crystal, symmetry, system, functional, remark, result, lab value
wurtzite SiC, -, "(10-10) facet, film thickness: 8.0 Å, termination: H", HSE06@PBE, -, theoretical band gap Eg 4.0 eV, "bulk SiC (2H, P63mc): band gap = 3.2 eV"
Sn2Ge2SeS2Te, "Pm, monoclinic", -, rev-vdW-DF2, -, mixing enthalpy with respect to Pm Sn2Ge2Se3Te and Pm Sn2Ge2S3Te 9.505 meV/atom, -
BiRuO3, R3c, -, DFT (PBE), -, c33 130.6 GPa; c44 75.89 GPa, -
AlP, -, freestanding sheet, PBE+D3, -, mean 2D Young's modulus 57.74 N/m, -
BeGeAs2, "R3m, rhombohedral", -, DFT (PBE), -, lowest optical phonon frequency at Γ (imaginary shown as negative) 73.15 cm⁻¹, -
Zr2CN, "P4/mmm, tetragonal", -, DFT (PBE), -, lattice constant a 3.290 angstrom; cell parameter along the c axis 4.648 angstrom; D_calc 6.882 g cm⁻³; mean nearest-neighbour distance 2.324 angstrom; shortest interatomic distance 2.324 angstrom, -
Nb2CN, "R-3m, rhombohedral", "(11-20) facet, 4.7-Å-thick slab", DFT (PBEsol), -, average DOS within approximately ±0.2 eV of the Fermi level 0.581 states/eV per atom, -
ordered Sn0.25Si0.75, "C2/m, monoclinic", "arsenic replacing tin, site fraction 1/8", DFT (PBE), -, lattice constant a 15.11 angstrom; unit-cell parameter b 3.975 angstrom; cell parameter along the c axis 7.048 angstrom; average of the 4 shortest interatomic distances from the doping site 2.545 angstrom; ΔV/V (per-atom volumes) -1.291 %, -
LaScNb2O8, I-4, -, MACE-MPA-0 (machine-learned potential), -, average volume per atom 13 Å³/atom, -
beta-cristobalite SiO2, "I-42d, tetragonal", "(1 1 0) facet, 5.3-Å-thick slab", DFT (PBEsol), -, E_vac − E_VBM 7.5 eV, SiO2 (amorphous): ionisation energy = 9.4 eV
Ca2PdCd, -, "film with its surfaces parallel to the (010) planes, ≈8-Å-thick layer, indices in the ordered crystal's lattice basis", rVV10, -, vacuum work function 3.1 eV, -
B2 ScAg, -, "(1 1 0) facet, 12.0-Å-thick slab", DFT (PBEsol), -, surface energy γ 1.3 J m⁻², -
V2CN, "P4/mmm, tetragonal", "(1 1 0) facet, 10.3-Å-thick slab", DFT-LDA, -, average DOS within approximately ±0.2 eV of the Fermi level 0.655 states/eV per atom, -
ordered W0.5Mo0.5Te2, "P-6m2, hexagonal", "niobium replacing tungsten, site fraction 1/4", rev-vdW-DF2, -, lattice constant a 3.551 angstrom; cell parameter along the c axis 14.00 angstrom; average of the 6 shortest interatomic distances from the doping site 2.786 angstrom; ΔV/V (per-atom volumes) 0.352 %, -
HfZr3Au6In6, "Fmm2, orthorhombic", "neutral interstitial zirconium, 32-atom supercell", DFT (PBE), -, average DOS within approximately ±0.4 eV of the Fermi level 0.584 states/eV per atom, -
Cs4HfZrIBr11, "Cm, monoclinic", -, DFT (PBE), doubtful, electron effective mass m* 1.75 m_e, -
ordered AlSe0.5S0.5, "P-6m2, hexagonal", "zinc replacing aluminum (next to 1 Al and 3 S), site fraction 1/16", PET-OMat-S (machine-learned potential), doubtful: it includes the strain energy of another functional's geometry, energy of substitution 1.1 eV, -
RbH2CdOI3, "Cc, monoclinic", -, HSE06@PBE, -, theoretical largest spacing between adjacent energy levels near the Fermi level 3.671 eV; theoretical E_LUMO − E_HOMO 3.671 eV, -
Cd2ZnS2Se, "Imm2, orthorhombic", "(0 1 0) facet, 8.3-Å-thick slab", PW91, -, theoretical direct band gap 1.492 eV, -
SnGeSi, "P3m1, trigonal", "aluminum replacing tin (next to 4 Ge), site fraction 1/8", DFT (r2SCAN), doubtful, energy of substitution -0.2 eV, -
Ga2AlSbAs2, "Imm2, orthorhombic", -, CHGNet 0.3.0 (machine-learned potential), -, average volume per atom 26 Å³/atom, -
Ga4NAs3, "Cm, monoclinic", "germanium replacing arsenic (site 2 of 3), Ge doping level: 8.33%", rSCAN, -, average DOS within approximately ±0.4 eV of the Fermi level 0.124 states/eV per atom, -
Zn2SO, "Cm, monoclinic", "(0 1 0) facet, 5.2-Å-thick slab", DFT (PBE), -, electron affinity (EA) 3.9 eV, -
Ti3CN2, "P-3m1, trigonal", "molybdenum replacing titanium (next to 6 N), Mo doping level: 16.7%", DFT (PBE), -, average DOS within approximately ±0.4 eV of the Fermi level 0.388 states/eV per atom, -
diaspore (HAlO2), Pnma, "(010) surface, 7.1 Å film", DFT-LDA, -, electron affinity (EA) 2.9 eV, -
Sn3PbC2Ge2, "R3m, rhombohedral", -, DFT (PBEsol), -, D_calc 7.026 g cm⁻³; mean nearest-neighbour distance 2.333 angstrom; lattice constant a 3.490 angstrom; cell parameter along the c axis 49.24 angstrom; ⟨dNN⟩ for Pb 2.465 angstrom; ⟨dNN⟩ for Sn 2.148 angstrom, -
Ag3AsO4, "P-43n, cubic", -, PBE+D3, doubtful, average DOS within approximately ±0.4 eV of the Fermi level 0.091 states/eV per atom, -
CaF2, "Pmc21, orthorhombic", "(0 1 0) facet, 8.3-Å-thick slab", DFT (PBE), -, theoretical band gap Eg 5.7 eV, bulk CaF2 (Fm-3m): band gap = 12.6 eV
SrSnP, -, "film with its surfaces parallel to the (100) planes, ≈9-Å-thick layer, indices in the ordered crystal's lattice basis", DFT (PBEsol), -, lattice constant a 4.325 angstrom; unit-cell parameter b 8.892 angstrom; mean nearest-neighbour distance 2.622 angstrom; height difference Δz between the highest and lowest atoms 6.413 angstrom, -
cubic PtBi2, -, "(0 0 1) facet, 6.7-Å-thick slab", DFT (PBEsol), -, vacuum work function 4.2 eV, -
TiMoN2, "P-3m1, trigonal", "neutral titanium on the molybdenum site, relative to the pure elements, supercell of 36 atoms", PET-OMAD-S (machine-learned potential), -, formation energy E_f -2.2 eV, -
Ta2PdS6, C2/m, "sheet, 2 layers", WC, -, vacuum work function 5.6 eV, -